{"compound": "Mn6GeSi", "space_group": "P4/mmm", "system": "double counting: fixed, kelvin: 600", "method": "r2SCAN+DMFT at 600 K with a fixed double counting", "magnetic-ion character at the poorer band edge in DMFT, set to 0 if gapless or if a wide band determines the gap [%]": 0.00}
{"compound": "Co7Ga3", "space_group": "C2/m, #12", "system": "double counting: fixed, kelvin: 600", "method": "r2SCAN+DMFT at 600 K with a fixed double counting", "magnetic-ion character at the poorer band edge in DMFT, set to 0 if gapless or if a wide band determines the gap [%]": 0.00}
{"compound": "VGe2", "space_group": "P6_222, #180", "system": "double counting: fixed, kelvin: 600", "method": "r2SCAN+DMFT at 600 K with a fixed double counting", "magnetic-ion character at the poorer band edge in DMFT, set to 0 if gapless or if a wide band determines the gap [%]": 0.00}
{"compound": "Cu3Au-type MnPt3", "system": "double counting: fixed, kelvin: 600", "method": "r2SCAN+DMFT at 600 K with a fixed double counting", "magnetic-ion character at the poorer band edge in DMFT, set to 0 if gapless or if a wide band determines the gap [%]": 0.00}
{"compound": "Ni2FeO4", "space_group": "Fd-3m", "system": "double counting: following, kelvin: 1000", "method": "r2SCAN+DMFT at 1000 K", "magnetic-ion character at the poorer band edge in DMFT, set to 0 if gapless or if a wide band determines the gap [%]": 0.00}
{"compound": "FeCo6Ga5", "space_group": "Cmmm, #65", "system": "double counting: fixed, kelvin: 600", "method": "r2SCAN+DMFT at 600 K with a fixed double counting", "magnetic-ion character at the poorer band edge in DMFT, set to 0 if gapless or if a wide band determines the gap [%]": 0.00}
{"compound": "TiFe2Al5", "space_group": "I4/mmm", "system": "double counting: fixed, kelvin: 600", "method": "r2SCAN+DMFT at 600 K with a fixed double counting", "magnetic-ion character at the poorer band edge in DMFT, set to 0 if gapless or if a wide band determines the gap [%]": 0.00}
{"compound": "FeCo10B3", "space_group": "Fm-3m, #225", "system": "double counting: fixed, kelvin: 600", "method": "r2SCAN+DMFT at 600 K with a fixed double counting", "magnetic-ion character at the poorer band edge in DMFT, set to 0 if gapless or if a wide band determines the gap [%]": 0.00}
{"compound": "CuNi3O6", "space_group": "Cmmm, #65", "system": "double counting: following, kelvin: 600", "method": "r2SCAN+DMFT at 600 K", "magnetic-ion character at the poorer band edge in DMFT, set to 0 if gapless or if a wide band determines the gap [%]": 0.00}
{"compound": "ScMnSi", "space_group": "P-62m, #189", "system": "double counting: fixed, kelvin: 600", "method": "r2SCAN+DMFT at 600 K with a fixed double counting", "magnetic-ion character at the poorer band edge in DMFT, set to 0 if gapless or if a wide band determines the gap [%]": 0.00}
{"compound": "Fe3GaSi2", "space_group": "P6/mmm", "system": "double counting: fixed, kelvin: 600", "method": "r2SCAN+DMFT at 600 K with a fixed double counting", "magnetic-ion character at the poorer band edge in DMFT, set to 0 if gapless or if a wide band determines the gap [%]": 0.00}
{"compound": "Ca4CoO6", "space_group": "R-3c, #167", "system": "double counting: following, kelvin: 600", "method": "r2SCAN+DMFT at 600 K", "magnetic-ion character at the poorer band edge in DMFT, set to 0 if gapless or if a wide band determines the gap [%]": 67}